| compound | symmetry | system | functional | remark | result |
|---|---|---|---|---|---|
| t-HfO2 (112) slab in vacuum (P42/nmc, 8 cation layers) | - | 3 adsorbed HF per face per 36 Å² surface unit cell, indices based on a 3.6 × 3.6 × 5.2 Å unit cell | r2SCAN+rVV10 | not checked against measurements; it may have no barrier to the lower form; only metastable | change from the bulk in the spacing between cation layers 1 and 2 (counted from the surface, mean of both faces) -5.2 %; change from the bulk in the spacing between cation layers 2 and 3 (counted from the surface, mean of both faces) 6.3 %; change from the bulk in the spacing between cation layers 3 and 4 (counted from the surface, mean of both faces) -0.4 %; change from the bulk in the spacing between cation layers 4 and 5 (counted from the surface, mean of both faces) 2.1 % |
| gaseous MoCl(CO)4 | - | name: tetracarbonylchloromolybdenum | ωB97X-D3(BJ) | - | Mo-Cl distance 2.339 Å; shortest Mo-C distance (center to ligand) 1.988 Å; longest Mo-C distance (center to ligand) 2.110 Å; smallest C-Mo-C angle 84 degrees; largest C-Mo-C angle 179 degrees; smallest C-Mo-Cl angle 89 degrees |
| AlN | - | Al vacancy neighboring Ge incorporated on the Al sublattice (V_Al–Ge_Al), lowest formation energy configuration for each q | DFT-HSE06 | not checked against measurements | change in formation energy at a hydrostatic volume change of -1.5% (charge -2, Fermi level at the valence band top) 107 meV; change in formation energy at a hydrostatic volume change of +1.5% (charge -2, Fermi level at the valence band top) -120 meV; change in formation energy at -2% biaxial strain in the (001) plane (charge -2, Fermi level at the valence band top) 643 meV; change in formation energy at +2% biaxial strain in the (001) plane (charge -2, Fermi level at the valence band top) -787 meV; change in formation energy at -1% strain under uniaxial stress along [100] in the most favourable orientation (charge -2, Fermi level at the valence band top) 130 meV; change in formation energy at +1% strain under uniaxial stress along [100] in the most favourable orientation (charge -2, Fermi level at the valence band top) -142 meV |
| gaseous Mo(MeCp)(CO)2 | - | name: dicarbonyl(methylcyclopentadienyl)molybdenum | ωB97M-V//ωB97X-D3(BJ) | spin-contaminated | Mo 4d share of the orbital emptied by vertical ionization 71 %; C 2p share of the orbital emptied by vertical ionization 18 %; O 2p share of the orbital emptied by vertical ionization 7 %; root-mean-square radius of the orbital emptied by vertical ionization 1.7 Å |
| α-cristobalite SiO2(101) slab terminated by 4.9 single Si–OH groups per nm² of surface | - | etch step (*O)Si(OH)3 + H3PO4(g) → *OH + Si(OH)3(OPO(OH)2)(g) (H3PO4 breaking the last Si-O back bond; once the site has reacted with 2 H2O), periodic slab with a lateral area of 1.63 nm² | HSE06-D3(BJ)//r2SCAN+rVV10 | r2SCAN+rVV10 missed its lab check on barriers | activation barrier (from the adsorbed state) 1.97 eV; transition-state energy (relative to the separated reactants) 0.59 eV |
| B3-type GaN with In at 8.33% cation-site occupancy | - | no applied stress, one SQS realization with cell contents Ga44In4N48 | r2SCAN+rVV10 | - | mean Bader charge of Ga 1.65 e; mean Bader charge of In 1.55 e; mean Bader charge of N -1.64 e |
| cubic diamond (C) | - | Al substitutional (Al_C), total magnetic moment 1 μB for q = 0 and 0 μB for q = -1 | DFT-HSE06 | - | mass-weighted displacement ΔQ between the charge states (0/-1) 0.38 amu^½ Å; largest displacement of an atom between the charge states (0/-1) 0.05 Å |
| β-Si3N4(0001) surface with 6.0 NH2 and 6.0 NH groups per nm² | - | C atom (in C5H7O2, which has no bond to the surface; bonded to 3 H and C; one of 2 alike) of reacted acetylacetone (enol) (split into C5H7O2 (with no bond to the surface) and H (on N)), coverage = 0.67/nm2 | PBEsol ΔSCF on r2SCAN+rVV10 geometries | not checked against measurements; other products may be lower | core-level C 1s binding-energy shift (relative to C bonded to 3 H and C in gaseous Hacac, 1.49 Å from its heavy neighbour) -2.28 eV |
| the reaction HCOOH* → COOH* + H* on Co(0001) | - | - | RPBE//rev-vdW-DF2 | not checked against measurements | reaction energy (each species adsorbed separately) -0.12 eV |
| reaction HI* → H* + I* on Al/Ni-terminated NiAl(110) precovered with 10.7 O per nm² | - | simulation cell of 0.94 nm² in the surface plane | rev-vdW-DF2 | this method missed its lab check on clean surfaces' barriers; the surface itself rearranges; the saddle is mainly another motion than the bond's breaking | reverse activation barrier from the separately adsorbed products 1.54 eV |
| gas-phase dissociative electron attachment e⁻ + Al(CH2SiMe3)Cl2 → AlCl2 + CH2SiMe3⁻ | - | - | ωB97M-V//ωB97X-D3(BJ) | not checked against measurements | thermochemical threshold energy at 0 K 2.89 eV |
| Al/Ta co-substituted HfO2 (monoclinic, P21/c) with cation fractions of 12.5% and 12.5%, respectively | - | no applied stress, one SQS realization with cell contents Hf24Al4Ta4O64 | DFT-HSE06 | - | mean static permittivity (at fixed strain) 18.6; lowest principal static permittivity (at fixed strain) 16.0; middle principal static permittivity (at fixed strain) 19.0; highest principal static permittivity (at fixed strain) 20.7 |
| a-In–Ga–Zn–O with cation ratio In:Ga:Zn = 1:1:4 | - | Zn atom (bonded to 4 O at 1.90 to 2.03 Å) (the higher in coupling of 2 such), defect-free, melt-quenched sample 3 | DFT-r2SCAN | such values missed their lab check; a learned potential made the glass | quadrupole coupling C_Q of ⁶⁷Zn 19.5 MHz; field-gradient asymmetry η 0.63 |
| RhSi | Pnma, orthorhombic | Si-on-Rh antisite (Si_Rh) | r2SCAN + defect scattering theory | not checked against measurements; only the initial slope, as a whole at.% may add far less | residual resistivity in the dilute limit (averaged over directions) 162 μΩ cm per at.%; residual resistivity in the dilute limit (along a) 362 μΩ cm per at.%; residual resistivity in the dilute limit (along b) 44.0 μΩ cm per at.%; residual resistivity in the dilute limit (along c) 81.6 μΩ cm per at.% |
| hydroxylated monoclinic ZrO2(-111), with 4.5 bridging OH per nm² | - | reaction [C4H8O]H* + HfCl4 → [C4H8O]HfCl3* + HCl at a full inhibitor layer of butanal (bound by butanal + H* → C4H9O*; 3.0 per nm²), 1.33 nm² cell | ωB97M-V//r2SCAN+rVV10 | not checked against measurements; the separated products may be too high | reaction energy (from the separated reactants to the separated products) -1.64 eV |
| (223) symmetrical tilt boundary (Σ = 17, [1-10] axis) in f.c.c. Rh | - | - | LAK + Landauer transport | the same calculation in r2SCAN missed its lab check | specific resistance 0.360 fΩ m²; mean electron reflection probability 45.0 %; Landauer conductance per area 1.249 ×10¹⁵ S/m² |
| amorphous InGaZnO4 generated with a cooling rate of 270 K/ps | - | O atom (neighbours Ga at 1.82 Å (which has 4 O), Ga at 1.86 Å (4 O), Zn at 1.98 Å (5 O); 3.28 Å from the defect) at an O vacancy (charge 0; the missing O was bonded to 2 In and 2 Zn; nearest metals In at 1.4 Å, Zn at 2.0 Å, Zn at 2.0 Å, Zn at 3.3 Å and Ga at 3.3 Å) | LAK ΔSCF on r2SCAN geometries | not checked against measurements; a learned potential made the glass; the structure isn't a minimum in HSE06; includes a lasting rearrangement of the glass | core-level O 1s binding-energy shift (relative to its element's mean in the defect-free film) 0.05 eV |
| aqueous-phase hydrolysis of the Si-O linkage by water in the Si(OH)3-OSi(OH)3 cluster representing SiO2 | - | pure water, 4 explicit water molecules added, associative alternative to the lowest pathway identified | PBE0-D3(BJ)/SMD//B3LYP-D4 | this method missed its lab check | Gibbs energy barrier at 25 °C (largest rise from the reactants or any minimum reached first) 78.9 kJ/mol |
| clean ZrN(100) | - | etch step *NH + HCl(g) → Cl (on 1 Zr) + *NH-H (HCl splitting its H-Cl bond; once the site has reacted with 1 HCl), lateral cell area of 1.36 nm² | r2SCAN+rVV10 | - | zero-point correction to the activation barrier (from the adsorbed state) -0.04 eV; zero-point correction to the transition-state energy (relative to the separated reactants) 0.01 eV; zero-point correction to the adsorption energy before reaction 0.04 eV; zero-point correction to the reaction energy (from the separated reactants to the product) 0.21 eV |
| C_N at the 180° (10-10) domain wall in wurtzite AlN | - | IDB* in the zigzag orientation, +2% equibiaxial strain transverse to the polarization, -1 charge state, 93 Å² of boundary per defect | PBEsol on r2SCAN+rVV10 geometries | not checked against measurements; uncorrected for its images' field, which can attract the wall | binding energy to the wall (positive if they attract) 0.026 eV; size of its energy difference between the two domains 0.000 eV |
| Cu2O(100) with 5.6 bridging OH/nm² (model of native copper oxide) | - | reaction Mo(cht)(CO)3 → C10H7MoO3* + H* (by C-H scission; Mo(cht)(CO)3 = tricarbonyl(cycloheptatriene)molybdenum), lateral cell area 1.43 nm², under 10 Pa of gas | transition-state theory on rev-vdW-DF2//r2SCAN+rVV10 | this method missed its lab check on sticking probabilities; with estimated vibrations | log10 of the rate constant of the reaction from the adsorbed state in s⁻¹ (250 °C) -2.2 |
| reaction Si(OH)(NH2)2(OSiH3) + H2O → Si(OH)2(NH2)2 + SiH3(OH) in aqueous solution | - | purely implicit solvation in pure water, undissociated molecules at 1 M | ωB97M-V/C-PCM//B3LYP-D4 | checked against only a few measurements | Gibbs energy of reaction at 25 °C 6.8 kJ/mol |
| amorphous InGaO_x (In/Ga = 2/1) | - | In atom (bonded to 5 O; to 6 O without the defect; 2.49 Å from the defect) at interstitial H (charge +1; as a hydroxyl; nearest metals In at 2.5 Å, In at 2.6 Å, Ga at 2.6 Å, In at 2.6 Å and In at 2.7 Å) | LAK on r2SCAN geometries | such values missed their lab check, which had only other elements; a learned potential made the glass | quadrupole coupling C_Q of ¹¹⁵In 214 MHz |
| the reaction MoI* → Mo* + I* on Si-terminated tetragonal MoSi2(112) | - | - | harmonic transition-state theory on r2SCAN+rVV10//rev-vdW-DF2 | the same calculation in rev-vdW-DF2 missed its lab check on barriers | log10 of the forward rate constant in s⁻¹ (200 °C) 3.3; log10 of the forward rate constant in s⁻¹ (300 °C) 4.9; log10 of the forward rate constant in s⁻¹ (400 °C) 6.0; log10 of the backward rate constant in s⁻¹ (300 °C, per site at unit coverages) 11.5 |
| α-Al2O3 | - | interstitial W (W_i), lowest formation energy configuration for each q | DD-r2SCAN | the supercell may bias an open shell's anisotropy; not checked against measurements | lowest principal value of the elastic dipole (positive if it expands the crystal) (charge +2, Fermi level at the valence band top) 28.4 eV; middle principal value of the elastic dipole (positive if it expands the crystal) (charge +2, Fermi level at the valence band top) 28.4 eV; highest principal value of the elastic dipole (positive if it expands the crystal) (charge +2, Fermi level at the valence band top) 48.1 eV |
| Mn substituting for Al at the (101)[010] symmetric tilt grain boundary in θ-CuAl2 | - | 4.34 solute atoms per nm² | LDA + Landauer transport | the same calculation in r2SCAN missed its lab check on pure metals' clean boundaries; a lower structure of the clean boundary exists; what a magnetic solute adds depends strongly on the functional; may not be converged | specific resistance added to the clean boundary's 0.317 fΩ m²; specific resistance 0.945 fΩ m²; mean electron reflection probability 49.2 %; Landauer conductance per area 0.5214 ×10¹⁵ S/m² |
| gas-phase H2O⁺ formation via e⁻ + BF3(OH2) → BF3 + H2O⁺ + 2e⁻ | - | - | PBE0-D3(BJ)//ωB97X-D3(BJ) | not checked against measurements | thermochemical threshold energy at 0 K 12.72 eV |
| bare Cu(111) surface | - | RuO4 adsorbed on a full inhibitor layer of hexafluoroacetylacetone (enol) (bound by Hhfac → C5HO2F6* + ½ H2; 2.7 per nm²), lateral cell area: 1.48 nm² | rev-vdW-DF2//r2SCAN+rVV10 | not checked against measurements; the inhibitors move aside, over an unknown barrier | molecular adsorption energy (negative if bound) -2.46 eV |
| NaCl-type Al0.83Sc0.17N with O substituting 12.5% of the anions, charge-balanced by vacancies on 4.17% of the cation sites | - | no applied stress, one SQS realization with cell contents Al38Sc8N42O6 | r2SCAN+rVV10 | - | effective coordination number of Al 5.8; mean bond length of Al 2.029 Å; effective coordination number of Sc 5.9; mean bond length of Sc 2.134 Å; effective coordination number of N 5.7; mean bond length of N 2.045 Å |
| gas-phase dissociative electron attachment e⁻ + iPrNH2 → (CH3)2CNH2 + H⁻ | - | parent molecule: isopropylamine | B2GP-PLYP-D3(BJ)//ωB97X-D3(BJ) | not checked against measurements | thermochemical threshold energy at 0 K 3.21 eV |
| adsorbed CH2NC on Mo(111) | - | - | RPBE//rev-vdW-DF2 | the same calculation in rev-vdW-DF2 missed its lab check | formation energy (against CH4(g), NH3(g) and H2(g)) 3.08 eV |
| surface reaction H2(ads) + Cl(ads) → HCl(ads) + H(ads) on Ru(0001) bearing 6.9 preadsorbed Cl per nm² | - | simulation cell of 1.02 nm² in the surface plane | RPBE//rev-vdW-DF2 | an adsorbed state may be short-lived | reverse activation barrier from the separately adsorbed products 1.26 eV |